DFT results

Compound; Space group; Theory; Calculated energy band gap [eV]
CdCs2GeTe4; I-42m; HSE06; 1.42
AlCdGe3Si3AsS; R3m; r2SCAN; 0.83
Ba2GeSb4S10; P42/mbc; an optimally tuned hybrid with spin-orbit coupling; 2.10
InGa7N8; Cm; HSE06; 2.69